Calculated properties

formula, system, method, remark, 298 K reaction enthalpy [eV]
the reaction 6 AlH3(N(CH3)3)(g) + PtF6(g) → Pt(s) + 6 AlF(g) + 6 N(CH3)3(g) + 9 H2(g), -, ωB97M-V with measured sublimation enthalpies, this method missed its lab check, -10.41
the reaction WCl6(g) + 3/2 CH3OH(g) → W(s) + 3/2 CO(g) + 6 HCl(g), -, CCSD(T) with measured sublimation enthalpies, -, 1.24
reaction Cu(hfac)2(g) + Si2H6(g) → Cu(s) + 2 SiH3OC(CF3)(CHC(CF3)(O))(g), hfac: hexafluoroacetylacetonate, ωB97M(2) with measured sublimation enthalpies, the same calculation in ωB97M-V missed its lab check, -1.70